DFT results

Formula; System; Functional; Remark; Isotropic hyperfine coupling constant A_iso of the 91Zr nucleus with the most spin density, charge state -1 [MHz]
an O vacancy near the interface of amorphous ZrO2 on amorphous Al2O3; 4.2 Å into the amorphous ZrO2 from interface 1, at a site bonded to 3 Zr; DFT-HSE06; "one site in one model; this method missed its lab check"; 26.3